a 5-atom Zn cluster on Mo(110), with half a layer of O in threefold hollows (2×1) (lowest form found, unreacted with the surface) was studied in RPBE (remark: the same calculation in r2SCAN+rVV10 missed its lab check; a larger cell may hold a lower, longer shape; a cluster changed between flat and heaped in this method; the flat form isn't level), where its binding energy per atom against isolated adatoms (positive if bound) equals 0.15 eV, its energy per atom relative to the bulk metal equals 0.24 eV, its binding energy per atom against free atoms (positive if bound) equals 0.50 eV and its energy to split into adsorbed clusters of 3 and 2 atoms equals 0.03 eV.

Within HSE06+D3(BJ)//r2SCAN+rVV10, rhenium cluster containing 2 atoms on alpha-cristobalite SiO₂(101), single silanol density 4.9 per nm² (minimum-energy configuration found, non-reacted with the surface) (remark: the same calculation in r2SCAN+rVV10 missed its lab check; rests on an intact structure that is metastable against reacting with the surface) is found to have a binding energy per atom against isolated adatoms (positive if bound) of 1.34 eV, an energy to detach one atom as an isolated adatom of 2.67 eV and a binding energy per atom against free atoms (positive if bound) of 1.77 eV.

Ir_2 on Cl-terminated Si(100)-(2×1), one Cl per dimer atom (minimum-energy geometry found, adsorbate–surface reaction allowed) was studied in HSE06+D3(BJ)//r2SCAN+rVV10 (remark: the same calculation in r2SCAN+rVV10 missed its lab check; an atom lies within the surface; the lowest form lies wholly beneath the top layer; it reacts with the surface, and a lower structure may well be missing), where its binding energy per atom against isolated adatoms (positive if bound) equals 0.82 eV.

Within r2SCAN+rVV10, Nb_5 on a bare (110)-oriented rutile TiO₂ substrate (minimum-energy configuration found, non-reacted with the surface) (remark: this method missed its lab check; rests on an intact structure that is metastable against reacting with the surface; depends on the slab's thickness) is found to have a binding energy per atom against isolated adatoms (positive if bound) of 0.81 eV, an energy to detach one atom as an isolated adatom of 0.66 eV, an energy per atom relative to the bulk metal of 1.23 eV, a binding energy per atom against free atoms (positive if bound) of 5.53 eV and an energy to split into adsorbed clusters of 3 and 2 atoms of 2.11 eV.

Within r2SCAN+rVV10, a 2-atom tin cluster supported on the bare (101̄0) surface of wurtzite ZnO (minimum-energy configuration found, non-reacted with the surface) (remark: this method missed its lab check; rests on an intact structure that is metastable against reacting with the surface) is found to have a binding energy per atom against isolated adatoms (positive if bound) of 0.52 eV and an energy to detach one atom as an isolated adatom of 1.05 eV.

a 6-atom Nb cluster on monolayer MoTe2 (lowest form found, unreacted with the surface) was studied in PBEsol (remark: the same calculation in r2SCAN+rVV10 missed its lab check; rests on an intact structure that is metastable against reacting with the surface), where its binding energy per atom against isolated adatoms (positive if bound) equals 2.69 eV, its energy to detach one atom as an isolated adatom equals 3.46 eV and its energy to split into adsorbed clusters of 4 and 2 atoms equals 4.98 eV.

Within rev-vdW-DF2, Pt_3 on clean InP(110) (minimum-energy geometry found, adsorbate–surface reaction allowed) (remark: the same calculation in r2SCAN+rVV10 missed its lab check; an atom lies within the surface; may include a change of the surface itself; it reacts with the surface, and a lower structure may well be missing) is found to have a binding energy per atom against isolated adatoms (positive if bound) of 0.39 eV.

a 5-atom In cluster on bare TaC(100) (lowest form found, unreacted with the surface) was studied in RPBE (remark: the same calculation in r2SCAN+rVV10 missed its lab check), where its binding energy per atom against isolated adatoms (positive if bound) equals 0.31 eV, its energy to detach one atom as an isolated adatom equals 0.21 eV, its binding energy per atom against free atoms (positive if bound) equals 2.01 eV and its energy to split into adsorbed clusters of 3 and 2 atoms equals 0.27 eV.

Within r2SCAN+rVV10, tungsten cluster (n = 4) on a bare monoclinic-phase WO₃(001) substrate (minimum-energy configuration found, non-reacted with the surface) (remark: this method missed its lab check; may include a change of the surface itself; an atom lies within the surface; rests on an intact structure that is metastable against reacting with the surface) is found to have a binding energy per atom against isolated adatoms (positive if bound) of -0.50 eV, an energy to detach one atom as an isolated adatom of -0.43 eV, an energy per atom relative to the bulk metal of 2.33 eV and a binding energy per atom against free atoms (positive if bound) of 6.02 eV.

a 3-atom Fe cluster on Ag(111) (lowest form found, unreacted with the surface) was studied in RPBE (remark: the same calculation in r2SCAN+rVV10 missed its lab check), where its binding energy per atom against isolated adatoms (positive if bound) equals 0.78 eV, its energy to detach one atom as an isolated adatom equals 1.48 eV, its energy per atom relative to the bulk metal equals 1.69 eV and its binding energy per atom against free atoms (positive if bound) equals 2.58 eV.

Sn_4 on single-layer WS₂ (minimum-energy configuration found, non-reacted with the surface) was studied in rev-vdW-DF2 (remark: the same calculation in r2SCAN+rVV10 missed its lab check; a cluster changed between flat and heaped in this method; the flat form isn't level), where its binding energy per atom against isolated adatoms (positive if bound) equals 1.48 eV, its energy to detach one atom as an isolated adatom equals 2.32 eV and its energy to split into adsorbed clusters of 2 and 2 atoms equals 2.37 eV.

Ta_5 on single-layer MoSe₂ (minimum-energy configuration found, non-reacted with the surface) was studied in PBEsol (remark: the same calculation in r2SCAN+rVV10 missed its lab check; a larger cell may hold a lower, longer shape; rests on an intact structure that is metastable against reacting with the surface), where its binding energy per atom against isolated adatoms (positive if bound) equals 3.13 eV, its energy per atom relative to the bulk metal equals 2.96 eV, its binding energy per atom against free atoms (positive if bound) equals 5.97 eV and its energy to split into adsorbed clusters of 3 and 2 atoms equals 5.54 eV.